DFT results

DFT (r2SCAN) run on Sr2InSbO6 (P2_1/c) finished: distance to the convex hull = 0.0 meV/atom, E_coh = 4.98 eV/atom, ρ_calc = 6.30 g/cm3, formation energy with SOC = -2.419 eV/atom; vs lab value: Sr2InSbO6 (cubic, Fm-3m): density = 6.34 g/cm³
DFT (r2SCAN) run on La2InGe2 (P4/mbm) finished: u_rms of La along c at 298 K = 0.090 Å, rms vibrational amplitude of lanthanum in a direction perpendicular to c at 298 K = 0.093 Å, u_rms of In along c at 298 K = 0.117 Å, rms vibrational amplitude of indium in a direction perpendicular to c at 298 K = 0.119 Å, u_rms of Ge along c at 298 K = 0.088 Å, rms vibrational amplitude of germanium in a direction perpendicular to c at 298 K = 0.107 Å
DFT (r2SCAN) run on ferruccite (NaBF4) (Cmcm) finished: centroid of the Na-projected phonon DOS = 170 cm-1, centroid of the B-projected phonon DOS = 917 cm-1, centroid of the F-projected phonon DOS = 350 cm-1
r²SCAN + spin-orbit coupling run on Ba5As2O2 (Ima2), p-type carriers finished: Seebeck coefficient S at T = 900 K and doping concentration 1e+18 cm⁻³ = 716 uV/K, Seebeck coefficient S at T = 900 K and doping concentration 1e+19 cm⁻³ = 522 uV/K, Seebeck coefficient S at T = 900 K and doping concentration 1e+20 cm⁻³ = 324 uV/K, Seebeck coefficient S at T = 900 K and doping concentration 1e+21 cm⁻³ = 132 uV/K
DFT (r2SCAN) run on epsilon-Cu3Sn (Pmmn), at 300 K (remark: metallic, and in good metals electrons carry most of the heat; the lattice part leaves out scattering by electrons, so may be too high) finished: electronic thermal conductivity from the Wiedemann–Franz law at 300 K = 120 W m-1 K-1, phononic part of the thermal conductivity = 1.9 W m-1 K-1, kL (no isotope scattering) = 1.9 W m-1 K-1, phonon thermal conductivity for a grain size of 100 nm = 1.6 W m-1 K-1, lattice component of thermal diffusivity = 0.67 mm²/s, CV per unit volume = 2.85 MJ/(m³ K), heat-capacity-weighted anharmonic linewidth-to-frequency ratio in percent = 4.7; vs lab value: thermal conductivity = 70.4 W/(m K) (orthorhombic Cu3Ti type)
DFT (r2SCAN) run on ZnIn2TiO6 (R3) finished: stiffness coefficient c15 = 4.7 GPa
r²SCAN+rVV10 run on Mg2HgZnSe4 (I-42m), at 300 K finished: a-axis κph within one 100 nm crystallite = 1.6 W m-1 K-1, κL ∥ b (within one 100 nm grain) = 1.6 W m-1 K-1, lattice thermal conductivity along the c axis within a single 100 nm grain = 1.1 W m-1 K-1
r²SCAN + spin-orbit coupling run on SrPtSi (P213), electrons (remark: The undoped crystal's own electrons and holes change the coefficient by 10 μV/K or more up to 10²¹ per cm³ at 300 K, up to 10²¹ at 600 K and up to 10²¹ at 900 K, and the second set's often at heavier doping and lower temperature too. Those values, of which some even have their sign reversed, hang on the overlap, and on giving electrons and holes the same relaxation time. HSE06 gives these bands no gap) finished: Seebeck coefficient S at T = 300 K and doping concentration 1e+18 cm⁻³ = 7 uV/K, Seebeck coefficient S at T = 300 K and doping concentration 1e+19 cm⁻³ = 7 uV/K, Seebeck coefficient S at T = 300 K and doping concentration 1e+20 cm⁻³ = 7 uV/K, Seebeck coefficient S at T = 300 K and doping concentration 1e+21 cm⁻³ = 6 uV/K
r²SCAN+U run on usovite-type Ba2CaCuCr2F14, at 300 K finished: phononic part of the thermal conductivity = 1.2 W m-1 K-1, kL (no isotope scattering) = 1.2 W m-1 K-1, phonon thermal conductivity for a grain size of 100 nm = 1.1 W m-1 K-1, lattice component of thermal diffusivity = 0.48 mm²/s, CV per unit volume = 2.60 MJ/(m³ K), heat-capacity-weighted anharmonic linewidth-to-frequency ratio in percent = 3.8
HSE06 + spin-orbit coupling run on BiS2 (C2/m), n-type conduction finished: maximum power factor divided by relaxation time at 300 K with a Seebeck coefficient magnitude of at least 100 μV/K = 5.6 ×10¹⁰ W/(m K² s)
r²SCAN+U and HSE06 run on ZnFeSnF6 (C2) (remark: signs depend on the cell's orientation) finished: e14 coefficient = -0.15 C m⁻², e16 coefficient = 0.23 C m⁻², e21 coefficient = 0.73 C m⁻², e22 coefficient = 1.38 C m⁻², e23 coefficient = 0.60 C m⁻², e25 coefficient = 0.19 C m⁻²
DFT (r2SCAN) run on Ca3Ta2O8 (I4_1/a), at 300 K finished: median free path ℓ of the phonons that carry heat = 18 nm, median vg (heat carriers) = 3.0 km/s, median lifetime of the phonons responsible for heat conduction = 5.6 ps